Calculated properties

At the PET-MAD-S 1.6 (machine-learned potential) level, cadmium lead bismuth arsenide (Cd2Pb2BiAs3) (space group C2) shows a Voigt–Reuss–Hill shear modulus of 14.72 GPa, an E_Hill of 39.58 GPa, a Voigt-Reuss-Hill Poisson ratio ν_VRH of 0.345, a longitudinal sound velocity v_l (polycrystalline) of 2.986 km s⁻¹, a transverse sound velocity v_t of the polycrystalline aggregate of 1.454 km s⁻¹ and a Debye temperature from elastic constants of 153.2 K.

According to DFT-HSE06, manganese copper selenide (MnCuSe2) (space group P-4m2) has a total magnetic moment per atom of 1.0 μB/atom.

According to DFT-PBEsol, the Mg-Sc-Ni compound Mg2Sc2Ni (space group I4/mmm) ((001)-plane biaxial strain: +2%) has a cell volume per atom of 20 A^3/atom.

According to PET-MAD-S 1.6 (machine-learned potential), indium gallium antimonide (InGa5Sb6) (space group P-4m2) has a minimum optical phonon frequency ω_min at the Γ point (imaginary modes negative) of 36.84 1/cm, an isotropic average of the lattice thermal conductivity tensor at 300 K of 17.12 W m-1 K-1, a lattice contribution to the thermal conductivity normal to the c axis at 300 K of 19.40 W m-1 K-1, a lattice thermal conductivity parallel to c (300 K) of 12.55 W m-1 K-1 and a direction-averaged lattice contribution to the thermal conductivity at 300 K with every element isotopically pure of 17.32 W m-1 K-1.

According to DFT-HSE06, strontium peroxide (SrO2) (space group Cmcm) (uniaxially strained by +1.5% along [001]) has a computed direct band gap of 4.806 eV.

At the r²SCAN+D3(BJ) level, zinc silicon nitride (ZnSiN2) (space group I-42d) ((110)-plane biaxial strain: -2%) shows a computed band gap of 3.7 eV.

At the DFT-HSE06 level, Mg2As2O7 (space group C2/m) (at 15 GPa) shows a computed band gap of 6.2 eV.

At the TM level, the Pd-Fe compound Pd2Fe7 (space group P-31m) (remark: doubtful: the cells may be in different spin or electronic states, so their differences needn't come from the stated change) shows a cell volume per atom of 13 A^3/atom.